DFT results

GaTe, 2D form by PBE+D3(BJ) -> electron affinity (EA) 3.79 eV
GeSe, 2D form, two layers, parallel, Ge over Ge by r2SCAN meta-GGA (remark: doubtful) -> electron affinity (EA) 4.41 eV